First-principles data

With LC-ωPBE-D3(BJ)/SMD//B3LYP-D4, we obtain for the solution-phase reaction HCl + Ti(OH)(OSiH3)3 → SiH3(OH) + TiCl(OH)(OSiH3)2 (solvent: water) (1 molar in pure water, molecules treated as undissociated, explicit solvent omitted) (remark: checked against only a few measurements) a Gibbs free energy of reaction at 25 °C of -14.0 kJ mol⁻¹. Calculations on the carbon-silicon pair (C_As–Si_Al) in zinc blende AlAs (charge 0, atom: Si with 1 C at 1.90 Å and 3 As at 2.45 Å, part of the defect) with HSE06 ΔSCF on r2SCAN geometries (remark: such values missed their lab check; one k-point can split like atoms by about 0.3 eV; the frozen core may make Si's shifts 10 to 20% too large) yield a Si 2p core-level shift with respect to Si_Al in the +1 charge state of -0.24 eV. Calculations on an H atom (neighbours Ga at 1.62 Å (which has 3 O), In at 2.02 Å (4 O); nearest O at 2.61 and 2.65 Å) at interstitial H (charge -1; as H on metal; nearest metals Ga at 1.6 Å, In at 2.0 Å, In at 3.3 Å, Ga at 3.4 Å and Ga at 3.5 Å) in a-In-Ga-O (cation ratio In:Ga = 1:5) with LAK on r2SCAN geometries (remark: such values missed their lab check, which had only other elements; a learned potential made the glass; usually not the lowest form at this charge) yield a ²H NMR quadrupolar coupling parameter C_Q of 0.075 MHz and an EFG asymmetry parameter η of 0.29. Calculations on phosphorus segregated at the Ru(0001)∥N-terminated wz-AlN(000-1) coincidence interface (0.76 nm² of interface per solute atom, surface cell ratio 4:3, relative rotation 30°, residual AlN strain 0.5% / 0.5%) with r2SCAN (remark: not checked against measurements; an idealized interface, with no sites tried inside the AlN) yield a ΔE_seg (free surface) for a solute moving from a bulk Ru substitutional site onto the Ru fracture surface, negative if bound of -2.61 eV. With r2SCAN-D4/SMD//B3LYP-D4 with no outer waters, we obtain for the aqueous conversion of [Fe(C4H5NO4)(H2O)3]⁺ (distorted octahedral, sextet, ligand bound by 1 amine N and 2 carboxyl O) to [Fe(C4H5NO4)(H2O)3]⁺ (octahedral, sextet, ligand bound by 1 amine N and 2 carboxyl O) (ligand, in any protonation state: iminodiacetate) (remark: not checked against measurements) a ΔG⦵ at 25 °C of 1.6 kJ mol⁻¹. Calculations on the aluminum-gallium pair (Al_Ge–Ga_Ge) in Ge-I (total magnetic moment 1 μB for q = -1 and 0 μB for q = -2) with DD-r2SCAN (remark: the pair isn't bound at some charges) yield a (-/2-) charge transition level above the VBM of 0.23 eV and a (-/2-) charge transition level below the CBM of 0.47 eV. Calculations on the gas-phase dissociation ScH(iPr)2⁻ (rearranged) → ScH(iPr) + iPr⁻ with ωB97M-V//ωB97X-D3(BJ) (remark: not checked against measurements) yield a dissociation energy (T = 0 K) of 3.32 eV. Calculations on O vacancy with added S near the amorphous SiO2/amorphous InGaZnO4 interface (6.4 Å into the a-InGaZnO4 from interface 1) with HSE06 (remark: one site in one model) yield a total spin moment in charge state +4 of 0.00 Bohr magnetons, a minimum bond length at the S atom (S–O bond), charge state +4 of 1.549 angstrom and an IAO atomic charge of S for the defect in charge state +4 of 1.09 e. Calculations on the reaction O(surface) + 2 HCl(g) → 2 Cl(surface) + H2O(g) on initially bare α-Al2O3(0001), after replacing 2.9 O per nm² by 2 Cl each (1.37 nm² cell) with HSE06//r2SCAN+rVV10 (remark: not checked against measurements; a rebuilt layer, which a real surface needn't reach) yield an average ΔE of reaction over the coverage range from zero to the present coverage of -1.61 eV and a mean energy of reaction for raising the coverage from 0.7 per nm² to this value of -1.59 eV. With harmonic transition-state theory on r2SCAN+rVV10//rev-vdW-DF2, we obtain for *CH3C(N)NC → *CH2C(N)NC + *H on the Al/Ru-terminated RuAl(110) facet (remark: the same calculation in rev-vdW-DF2 missed its lab check on barriers; the slab's lower magnetic state isn't used) a lg(k_fwd/s⁻¹) at 200 °C of 3.9, a lg(k_fwd/s⁻¹) at 300 °C of 5.4, a lg(k_fwd/s⁻¹) at 400 °C of 6.4 and a log10 of the reverse rate coefficient in s⁻¹ per surface site at 300 °C, for unit coverages of the reacting species of 5.5. With transition-state theory on PBEsol with r2SCAN+rVV10's prefactor, we obtain for one Al atom adsorbed on the W(110) slab with an applied equibiaxial tensile strain of 3% (remark: not checked against measurements) a k_hop per path along the easiest direction (T = 25 °C) of 840 s⁻¹, a k_hop per path along the easiest direction (T = 100 °C) of 76000 s⁻¹, a k_hop per path along the easiest direction (T = 250 °C) of 1.3e+07 s⁻¹ and a k_hop per path along the easiest direction (T = 400 °C) of 2.3e+08 s⁻¹. With optB88-vdW//rev-vdW-DF2, we obtain for the reaction Ir(C2H4)2(acac)* → Ir(CH3C(O)CC(CH3)O)(C2H4)2* + H* on Ir(211) precovered with 7.7 O per nm² (1.82 nm² cell, acac: acetylacetonate) (remark: the same calculation in rev-vdW-DF2 missed its lab check on clean surfaces' barriers) a forward barrier Ea,fwd, referenced to the adsorbed reactant of 1.82 eV, an Ea,app (from the gas-phase reactant) of -0.61 eV and a ΔEa,app (covered − clean), with gas-phase reference states of 1.69 eV. Calculations on IrCl(CO)3 adsorbed on Al/Ir-terminated IrAl(110) precovered with 5.9 CH3 per nm² (1.02 nm² cell) with rev-vdW-DF2 (remark: this method missed its lab check on clean surfaces; an adsorbed state may be short-lived; it may split as it lands) yield a coverage-induced change in adsorption energy from the clean surface (positive if weaker) of 0.43 eV. With r2SCAN with HSE06 band edges, we obtain for Pt on Hf's site in HfSiO4 (I41/amd) a zero-phonon line (ZPL) for hole capture at q = -2 of 4.03 eV, a reorganization energy for hole capture by the q = -2 defect of 1.08 eV, an average phonon energy for hole capture in charge state -2 of 62 meV, a classical hole capture barrier (q = -2) of 2.00 eV and an emission linewidth at room temperature for hole capture by the -2 charge state of 0.67 eV. Calculations on an O atom (neighbours Zn at 2.00 Å (which has 4 O), Zn at 2.00 Å (4 O), Zn at 2.09 Å (4 O), In at 2.16 Å (5 O); 3.21 Å from the defect) at an O vacancy (charge 0; the missing O was bonded to 2 In and 2 Zn; nearest metals In at 1.5 Å, In at 2.0 Å, Zn at 2.5 Å, Zn at 2.9 Å and Zn at 3.0 Å) in a-In-Zn-O (cation ratio In:Zn = 1:3) (smeared by 1 eV, energy axis anchored to the peak position measured for ZnO) with r2SCAN with a full core hole (remark: such values missed their lab check; a learned potential made the glass; includes a lasting rearrangement of the glass) yield a photon energy at which the O K-edge absorption cross section first reaches 0.25 Mb of 532.04 eV, a normalized first moment of the O K-edge XAS spectrum over 528–548 eV of 538.29 eV, an O K-edge XANES peak energy (peak 1 of 2) of 533.5 eV and a hν at the 2nd of 2 O K-edge absorption maxima of 545.0 eV. Calculations on Pd on Zn's site in wurtzite ZnO (P63mc) (charge +2, spin 1, about C3v symmetry, nucleus: O with 1 Pd at 2.00 Å and 3 Zn at 2.01 to 2.06 Å, 2.0 Å from the atom with the most spin, mean of 3 alike) with r2SCAN on HSE06 geometries (remark: in a test radical the isotropic part was over 25% off the all-electron value) yield an a_iso(¹⁷O) of -32.4 MHz and an anisotropic ¹⁷O hyperfine coupling constant b (A∥ = a + 2b) of -13.0 MHz.